{"compound": "BaPdBi", "space_group": "P63/mmc", "method": "r2SCAN+rVV10", "first-neighbor distance r(Pd–Bi) [Å]": 2.72, "first-neighbor distance r(Ba–Bi) [Å]": 3.64, "first-neighbor distance r(Ba–Pd) [Å]": 3.64}